DFT results

* bulk BAs (F-43m) in which Zn substitutes for 3.12% of the B (N_Zn = 1.1×10²¹ cm⁻³), neutral dopants in a periodic supercell, undoped r2SCAN lattice parameters, without SOC: DFT-r2SCAN (remark: not checked against measurements) shift of the valence band edge on doping (aligned at the host's cores) 0.241 eV, spectral weight kept by the valence band edge 85 %, share of the valence band edge on Zn 5.4 %, shift of the conduction band edge on doping (aligned at the host's cores) 0.071 eV, spectral weight kept by the conduction band edge 96 %, share of the conduction band edge on Zn 1.5 %
* F-43m BAs with [C_As] = 1.1×10²¹ cm⁻³ (3.12% of As sites), neutral dopants in a periodic supercell, undoped r2SCAN lattice parameters, without SOC: LAK on r2SCAN geometries (remark: not checked against measurements) shift of the valence band edge on doping (aligned at the host's cores) 0.084 eV, spectral weight kept by the valence band edge 98 %, share of the valence band edge on C 1.9 %, shift of the conduction band edge on doping (aligned at the host's cores) 0.074 eV, spectral weight kept by the conduction band edge 99 %, share of the conduction band edge on C 0.2 %
* BP (F-43m) with Ge on 1.56% of the P sites (6.7×10²⁰ cm⁻³), periodic array of neutral dopants, at the undoped r2SCAN lattice, no spin-orbit coupling: TASK on r2SCAN geometries (remark: not checked against measurements) shift of the valence band edge on doping (aligned at the host's cores) 0.133 eV, spectral weight kept by the valence band edge 92 %, share of the valence band edge on Ge 4.1 %, shift of the conduction band edge on doping (aligned at the host's cores) 0.040 eV, spectral weight kept by the conduction band edge 99 %, share of the conduction band edge on Ge 0.4 %
* CdTe (F-43m) with As on 3.12% of the Te sites (4.5×10²⁰ cm⁻³), periodic array of neutral dopants, at the undoped r2SCAN+rVV10 lattice, no spin-orbit coupling: TASK on r2SCAN geometries (remark: not checked against measurements) shift of the valence band edge on doping (aligned at the host's cores) 0.084 eV, spectral weight kept by the valence band edge 94 %, share of the valence band edge on As 6.0 %, shift of the conduction band edge on doping (aligned at the host's cores) 0.018 eV, spectral weight kept by the conduction band edge 100 %, share of the conduction band edge on As 1.5 %